DFT results

Pt3Cu7 (space group Cm) by PBEsol => formation energy from the elements -0.07 eV atom⁻¹
TaWCo3Cu (space group R3m) by r2SCAN+rVV10 => formation energy from the elements 0.03 eV atom⁻¹
Co13Ir3 (space group P4/mmm) by SevenNet-l3i5 (machine-learned potential) => formation energy from the elements 0.10 eV atom⁻¹
ordered ZrAs0.25P0.75 (space group Pm-3m) by HSE06 (remark: doubtful: it includes the strain energy of another functional's geometry) => formation energy from the elements -1.45 eV atom⁻¹